Calculated properties

Within r2SCAN+rVV10, a free-standing ZrO2 slab (parent phase: antipolar orthorhombic Pbca, orientation: (001), cation layers: 6) (indexed using lattice parameters 10.1, 5.3 and 5.1 Å, nothing adsorbed, 1 Sr-for-Zr substitution(s) with 1 O vacancy per 53 Å² cell, dopants at the film center) (remark: not checked against measurements; the doped film is only metastable) is found to have an average effective coordination number (ECN) of strontium atoms of 7.3, a ⟨d_bond⟩ of Sr of 2.477 angstrom, a mean Sr Bader charge of 1.59 e, a min. V_O–Sr spacing of 2.09 angstrom and a mean change of the bond vectors well away from the dopants of 0.13 angstrom.